Calculated properties

HSE06 hybrid DFT run on 3C-SiC [F-43m], interstitial C, net spin 0 μB at charge +2 and 1 μB at charge +1 (remark: such barriers missed their lab check, and real ones can be far lower) finished: Marcus barrier for conduction-band electron capture by the +2 charge state = 0.16 eV, height of the crossing point above the initial-state minimum in the configuration coordinate diagram, hole capture at q = +1 = 0.14 eV, Marcus barrier for hole capture in charge state +1 = 0.11 eV
DD-r2SCAN run on cubic diamond (C), aluminum–hydrogen complex (Al_C–H_i), total magnetic moment 0 μB for q = 0 and 1 μB for q = -1 (remark: the pair isn't bound at some charges; other motions may carry the capture; one vibration describes it poorly; the carrier changes its orbital on the way; from an extrapolated curve; such barriers missed their lab check, and real ones can be far lower) finished: Marcus barrier for hole capture in charge state -1 = 0.43 eV
r2SCAN meta-GGA run on monoclinic HfO2 [P2_1/c, No. 14], silicon–hydrogen complex (Si_Hf–H_i), total magnetic moment 1 μB for q = 0 and 0 μB for q = -1 (remark: one charge is never the lowest (negative U); one vibration describes it poorly; from an extrapolated curve; such barriers missed their lab check, and real ones can be far lower) finished: Marcus barrier for conduction-band electron capture by the 0 charge state = 0.05 eV
r2SCAN meta-GGA run on Cu2O [Pn-3m], interstitial H, net spin 0 μB at charge +1 and 1 μB at charge 0, in a metastable form at charge +1 (remark: such barriers missed their lab check, and real ones can be far lower) finished: Marcus barrier for conduction-band electron capture by the +1 charge state = 1.35 eV, height of the crossing point above the initial-state minimum in the configuration coordinate diagram, hole capture at q = 0 = 0.00 eV, Marcus barrier for hole capture in charge state 0 = 0.00 eV
HISS run on wurtzite GaN [P63mc], Li on Ga's site next to interstitial F, net spin 0 μB at charge +1 and 1 μB at charge 0 (remark: the same atoms are lower as another defect; the spin is unsure; may be a broken-symmetry spin state; the carrier's state changes on the way, so the curve is extrapolated; such barriers missed their lab check, and real ones can be far lower) finished: Marcus barrier for conduction-band electron capture by the +1 charge state = 1.44 eV
r2SCAN meta-GGA run on rutile (TiO2), chromium dopant on a titanium site (Cr_Ti), total magnetic moment 1 μB for q = +1 and 2 μB for q = 0 (remark: depends on the cell's size; from an extrapolated curve; such barriers missed their lab check, and real ones can be far lower) finished: Marcus barrier for conduction-band electron capture by the +1 charge state = 0.20 eV
DD-r2SCAN run on zinc blende BN, boron-on-nitrogen antisite (B_N), total magnetic moment 2 μB for q = 0 and 1 μB for q = -1 (remark: the spin is unsure; such barriers missed their lab check, and real ones can be far lower) finished: Marcus barrier for hole capture in charge state -1 = 1.39 eV
DD-r2SCAN run on alpha-Al2O3 [R-3c, No. 167], zinc–hydrogen complex (Zn_Al–H_i), total spin moment of 0 μB in the 0 charge state and 1 μB in the -1 charge state, with a metastable structure in the -1 charge state (remark: one charge is never the lowest (negative U); other motions may carry the capture; one vibration describes it poorly; the carrier changes its orbital on the way; from an extrapolated curve; such barriers missed their lab check, and real ones can be far lower) finished: Marcus barrier for hole capture in charge state -1 = 0.49 eV
DD-r2SCAN run on w-AlN, calcium–vacancy complex (Ca_Al–V_Al), total spin moment of 2 μB in the -2 charge state and 1 μB in the -3 charge state, with a metastable structure in the -2 charge state (remark: the pair isn't bound at some charges; the carrier changes its orbital on the way; such barriers missed their lab check, and real ones can be far lower) finished: Marcus barrier for conduction-band electron capture by the -2 charge state = 2.18 eV, Marcus barrier for hole capture in charge state -3 = 1.74 eV
HISS run on beta-Ga2O3, vacancy–hydrogen complex (V_Ga–H_i), gallium site having 4 oxygen neighbours, mean distance 1.84 Å, excess of spin-up over spin-down worth 2 μB at charge 0 and 1 μB at charge -1, charge 0 relaxed to a metastable form (remark: one charge is never the lowest (negative U); the spin is unsure; the host also self-traps holes; such barriers missed their lab check, and real ones can be far lower) finished: Marcus barrier for hole capture in charge state -1 = 0.00 eV
r2SCAN meta-GGA run on alpha-quartz SiO2 [P3221], F on O's site next to a vacancy of O, net spin 1 μB at charge +2 and 0 μB at charge +1, in a metastable form at charge +2 (remark: one charge is never the lowest (negative U); the pair isn't bound at some charges; one charge would lose its carrier to a band; from an extrapolated curve; such barriers missed their lab check, and real ones can be far lower) finished: Marcus barrier for hole capture in charge state +1 = 0.93 eV
DD-r2SCAN run on bixbyite In2O3 [Ia-3, No. 206], interstitial fluorine (F_i), total magnetic moment 1 μB for q = 0 and 0 μB for q = -1 (remark: one vibration describes it poorly; from an extrapolated curve; such barriers missed their lab check, and real ones can be far lower) finished: Marcus barrier for conduction-band electron capture by the 0 charge state = 0.03 eV
HSE06 hybrid DFT run on ordered Hf0.5Zr0.5O2 [Pc, No. 7], fluorine–hydrogen complex (F_O–H_i), O position, neighbour shell 1 Hf + 2 Zr averaging 2.11 Å, spin moment 1 μB at q = -1, 0 μB at q = -2 (remark: one charge is never the lowest (negative U); one vibration describes it poorly; from an extrapolated curve; such barriers missed their lab check, and real ones can be far lower) finished: Marcus barrier for conduction-band electron capture by the -1 charge state = 0.16 eV
DD-r2SCAN run on zinc blende InP [F-43m, No. 216], palladium dopant on an indium site (Pd_In), total magnetic moment 2 μB for q = -1 and 1 μB for q = -2 (remark: the spin is unsure; such barriers missed their lab check, and real ones can be far lower) finished: Marcus barrier for conduction-band electron capture by the -1 charge state = 0.00 eV, Marcus barrier for hole capture in charge state -2 = 1.93 eV
HSE06 hybrid DFT run on CaF2 [Fm-3m], Na on Ca's site, net spin 1 μB at charge 0 and 0 μB at charge -1 (remark: from an extrapolated curve; such barriers missed their lab check, and real ones can be far lower) finished: Marcus barrier for conduction-band electron capture by the 0 charge state = 2.42 eV, Marcus barrier for hole capture in charge state -1 = 0.25 eV
HSE06 hybrid DFT run on rhombohedral AlLaO3, manganese dopant on an aluminum site (Mn_Al), total magnetic moment 3 μB for q = +1 and 4 μB for q = 0 (remark: such barriers missed their lab check, and real ones can be far lower) finished: Marcus barrier for conduction-band electron capture by the +1 charge state = 0.43 eV, height of the crossing point above the initial-state minimum in the configuration coordinate diagram, hole capture at q = 0 = 0.35 eV, Marcus barrier for hole capture in charge state 0 = 0.24 eV